First-principles data

HISS+SOC run on intermetallic ScHfGa4 in F-43m finished: calculated energy band gap = 0.0 eV
HSE06 run on vanadium tin platinum sulfide (VSn2PtS8) in P2/m, -1.2% uniaxial strain along [100] (remark: doubtful: the cells may be in different spin or electronic states, so their differences needn't come from the stated change) finished: largest local spin magnetic moment μ_spin = 1.124 μB